Simulation summary

Compound & Case & Theory & Silicon–germanium separation along the bond to the leaving group [angstrom] & Magnitude of the imaginary frequency ν‡ [cm^-1] \\
\hline
second transition state for Si–Ge bond breaking in SiGe etching by liquid water (cluster model Si(GeH$_3$)F$_2$-GeH$_3$) & 3 further explicit waters, in pure water, associative path; at this point: Si-Ge breaks & B3LYP-D4/C-PCM & 3.284 & 67 \\